Calculated properties

At the PBEsol on HSE06 geometries level, the Ag_{In} defect in bixbyite In2O3 (charge -1, spin 1/2, on the In site with 6 O at a mean 2.19 Å, about C2 symmetry, nucleus: In with 6 O at 2.13 to 2.25 Å, 3.43 Å from the atom with the most spin, mean of 2 alike) shows a quadrupolar coupling constant C_Q of ¹¹⁵In of 154 MHz and a Voronoi spin population of the atom of 0.000 electrons.